formula & symmetry & system & functional & result \\
\hline
BaAg$_{2}$GeS$_{4}$ & #121 & - & HSE06 & minimum swap energy ΔE$_{swap}$ over pairs of unlike atoms 1.47 eV \\
ScSeS & #2 & - & r2SCAN+rVV10 & average volume per atom 21.1 Å³ per atom \\
Tl$_{4}$Si$_{5}$O$_{12}$ & #15 & - & r2SCAN & ρ 5.39 g/cm3; energy relative to competing phases -21 meV/atom; cohesive energy per atom 5.55 eV per atom \\
PtBe8Ge7As16 & I-4 & (101) surface & r2SCAN & specific surface energy 0.96 J m-2 \\
Zr$_{4}$NbNi$_{4}$P$_{4}$ & #87 & - & r2SCAN & formation energy -1.13 eV per atom \\
Pr15ScI16O80 & C2 & - & r2SCAN & average volume per atom 14.7 Å³ per atom \\
carbon dioxide phase I & - & Be$_{\mathrm{C}}$ defect & the study of a defect in DD-RSH-CAM (with r2SCAN+rVV10's lattice and size correction) & E$_{C}$ − E$_{D}$ (DD-RSH-CAM) 7.43 eV; acceptor charge transition level (CTL) of the defect above E$_{V}$ in DD-RSH-CAM 5.26 eV; deepest defect level from the nearest band edge (DD-RSH-CAM) 5.26 eV \\
Ca$_{3}$Cu$_{3}$Ga$_{8}$ & #71 & H$_{\mathrm{i}}$ defect & r2SCAN & single-atom hydrogen binding energy in the host 0.15 eV; V(host + one H atom) − V(host) 0.6 Å3; change in total cell magnetisation on addition of one hydrogen atom 0.00 Bohr magnetons \\
Bi2OF4 & C2/c & - & DD-r2SCANH with spin-orbit coupling & calculated bandgap 6.14 eV \\
Sr$_{2}$CdIn$_{3}$ & #8 & - & r2SCAN+rVV10 & elongation of the equilibrium morphology 1.15; flatness of the Wulff polyhedron 1.092; mean surface energy of the equilibrium morphology 0.78 J m-2; formation energy E$_{f}$ of 5 nm NPs -0.386 eV per atom; sphericity (Wulff construction) 0.92 \\
magnesium dicarbide & #136 & - & HSE06 & calculated bandgap 3.73 eV \\
La$_{3}$Ir$_{2}$ & #148 & (0001) surface plane & PBEsol & specific surface energy 0.95 J m-2 \\
Sc$_{4}$AuGa$_{3}$ & #6 & (21-1) surface plane & r2SCAN+rVV10 & specific surface energy 1.37 J m-2 \\
Mg$_{2}$ZnO$_{3}$ & #36 & atoms: as cut & G₀W₀@r2SCAN & calculated E$_{g}$^G₀W₀ 5.35 eV \\
Ca3AlSb3 & Pnma & - & r2SCAN+rVV10 & average volume per atom 29.3 Å³ per atom \\
KSn(SO4)F & P-1 & - & r2SCAN+rVV10 & net magnetization 0.00 μB per atom \\